First-principles data

EAM (force field) run on Ag₃Pd₅ (space group Imm2, no. 44) finished: energy of mixing from Ag and Pd in the P63/mmc structure = 64.24 meV/atom